Calculated properties

r²SCAN+rVV10 predicts that Si3As4Te12 [I-43d] has a net magnetic moment of 0.00 μB per atom.